r2SCAN+U gives Na3Cr(CO3)(PO4) in P21/m a calculated smallest direct band-gap energy E$_g$,dir of 2.47 eV.
DFT-HSE06 gives α-K$_2$Hg$_3$Sn$_2$S$_8$ a calculated smallest direct band-gap energy E$_g$,dir of 2.89 eV, a calculated electronic band gap E$_g$ with SOC included of 2.13 eV and a calculated min. direct gap (incl. SOC) of 2.89 eV. Experiment gives it a band gap of 2.4 eV (α, orthorhombic).